Simulation summary

Compound  Space group  System  Method  Remark  Result  measured
CaPd$_2$Ge$_2$  I4/mmm  substitutional Hf impurity at the Ca site, 1 in 5  r²SCAN  -  lattice constant a 4.245 Å; lattice constant c 10.15 Å; mean distance from the doped site to its 16 nearest neighbours 3.245 Å; change in volume per atom -2.569 %  -
GaAlNP  Pmm2  -  GGA-PBEsol  -  lattice constant a 3.488 Å; lattice constant b 3.530 Å; lattice constant c 4.895 Å  -
AuBe5-type ZrNi5  F-43m  -  GGA-PBEsol  doubtful  density of states within about 0.4 eV of the Fermi level 1.091 states/eV per atom; spin polarisation near the Fermi level -14.79 %  -
MgHg$_2$(100) slab  I4/mmm  5.9 Å film  GGA-PBEsol  doubtful: it includes the strain energy of another functional's geometry  surface energy 0.67 J/m2  -
Na$_2$NiO$_2$  P$\bar{3}$m1  -  GGA-PBEsol  -  lattice constant a 3.068 Å; lattice constant c 8.326 Å  -
rhombohedral Sb2Se3  R-3m  sheet, 1 layer  r2SCAN+rVV10  -  electron affinity 4.82 eV  Sb2Se3 (Pnma): electron affinity 4.15 eV
Ag$_5$Pb$_2$O$_6$  P$\bar{3}$1m  -  r2SCAN+D3(BJ)  -  density of states within about 0.4 eV of the Fermi level 0.096 states/eV per atom  -
IrCo$_2$Ag  Pmmm  -  SevenNet-l3i5 (machine-learned potential)  -  volume 13.7 Å³/atom  -
C54 TiGe$_2$(100) slab  -  3.8 Å film  LDA  -  density of states within about 0.2 eV of the Fermi level 0.708 states/eV per atom  -
NiSi  -  (001)-oriented slab, about 11 Å thick, with Ti for the outermost Ni  GGA-PBEsol  -  density of states within about 0.2 eV of the Fermi level 0.559 states/eV per atom  -
Al$_2$Sc$_4$InGaN$_8$  Cmmm  -  GGA-PBEsol  -  energy of formation -1.28 eV/atom  -
SiH  P$\bar{3}$m1  isolated sheet, 2 layers  HSE06@PBE  -  computed band gap 2.84 eV  -
CuPt-type In$_{0.5}$Al$_{0.5}$P  -  substitutional Ge impurity at the P site (next to 3 Al and 1 In), 1 in 14  MACE-MPA-0 (machine-learned potential)  -  substitution energy 1.07 eV  -
Y2ScInN4  I-4m2  (100) surface, 4.8 Å film  LDA  -  ionization energy 3.79 eV  -
AuTl$_2$(101) slab  I4/mcm  4.4 Å film  GGA-PBEsol  -  mean distance to the nearest neighbour 2.788 Å; distance between the film's outermost nuclei 3.932 Å; shortest distance between two atoms 2.692 Å  -
C40 TaSi2  P6222  -  LDA  -  density of states within about 0.4 eV of the Fermi level 0.302 states/eV per atom  -
BaSe2  C2/c  (010) surface, 4.8 Å film  HSE06@PBE  -  computed smallest direct gap 2.365 eV  -
ordered Sn$_{0.2}$Si$_{0.8}$C  R3m  neutral antisite Si on the C sublattice (site 2 of 5), 40-atom cell  GGA-PBEsol  -  mean outward shift of the defect site's first shell of neighbours 0.237 Å; largest shift of a host atom 0.411 Å  -
Mo3Fe2CoB3  Amm2  -  LDA (VWN)  -  net moment 0.26 μB/atom  -
Cd3Hg3S2Se4  P3m1  Sb substituting for Se (site 2 of 4), 25% Sb  r²SCAN  doubtful  net spin moment of the cell 0.251 μB; largest spin moment on one atom 0.093 μB  -
GaB$_3$Sb$_4$  P$\bar{4}$3m  -  MACE-MPA-0 (machine-learned potential)  -  shear modulus (Hill average) 37.80 GPa; Young's modulus (Hill average) 99.26 GPa; elastic constant C11 126.2 GPa; elastic constant C12 69.55 GPa; elastic constant C44 45.87 GPa; Poisson's ratio (Hill average) 0.313  -
Ta$_3$Hf$_2$C$_5$  Cm  -  GGA-PBEsol  -  mean distance from Hf to its 6 nearest neighbours 2.338 Å  -
CaMgF$_4$(010) slab  Cmmm  14.3 Å film  HSE06@PBE  -  computed band gap 7.96 eV  -
Re$_3$Al  Cmcm  -  r²SCAN  -  density of states within about 0.4 eV of the Fermi level 0.633 states/eV per atom  -
ZnO  P42/mnm  neutral Li interstitial, 32-atom cell, from the pure elements  r2SCAN+D3(BJ)-ATM  doubtful: it includes the strain energy of another functional's geometry  defect formation energy -0.47 eV  -
ordered CoGe$_{0.5}$Si$_{0.5}$(001) slab  P2$_1$  13.7 Å film  SevenNet-l3i5 (machine-learned potential)  -  surface energy 1.59 J/m2  -
delafossite PdCoO2  R-3m  Cu substituting for Co, 1 in 7  LDA  doubtful: it includes the strain energy of another functional's geometry  substitution energy 1.99 eV  -
orthorhombic GeS  Pnma  substitutional Br impurity at the S site, under +1.2% of biaxial strain in the (100) plane, 12.5% Br  rev-vdW-DF2  -  lattice constant a 10.80 Å; lattice constant b 3.732 Å; lattice constant c 4.331 Å; mean distance from the doped site to its 3 nearest neighbours 2.863 Å; change in volume per atom 2.393 %  -
B2 MgAu  Pm-3m  (110) surface, 9.2 Å film  GGA-PBE  -  work function 3.67 eV  -
PbGeO$_3$  R3c  neutral Ge vacancy defect, 30-atom cell, from the pure elements  GGA-PBE  doubtful  defect formation energy 4.68 eV  -
BiSbTe$_3$  -  isolated sheet  GGA-PBEsol  -  electron affinity 4.56 eV  -
GaAl$_2$P$_3$(11$\bar{2}$0) slab  P3m1  5.8 Å film  HSE  -  electron affinity 4.95 eV  -